Task: estimate the DFT-HSE06 result for B on C's site next to B on C's site in 4H-SiC (P63mc) (4H polytype, charge +1, spin 1/2, on the quasi-cubic site of C and the quasi-cubic site of C, about C1 symmetry, nucleus: C with 4 Si at 1.88 to 1.90 Å, 2.97 Å from the atom with the most spin) (remark: probably depends on the cell's size).
Answer: A(¹³C) principal value (smallest in magnitude) 6.47 MHz, principal ¹³C hyperfine coupling constant of intermediate magnitude 8.01 MHz, largest-magnitude principal value of the ¹³C hyperfine tensor 47.1 MHz and part of the ¹³C hyperfine constant a_iso due to core-electron spin polarization -16.1 MHz